DFT results

optB88-vdW//rev-vdW-DF2 run on CH3OH on Cp-precovered Mo(110) (2.3 Cp/nm²), 1.75 nm² cell (remark: the same calculation in rev-vdW-DF2 missed its lab check on clean surfaces; the clean surface's cell may differ in width) finished: adsorption energy difference from the bare surface (positive if weaker) = 0.06 eV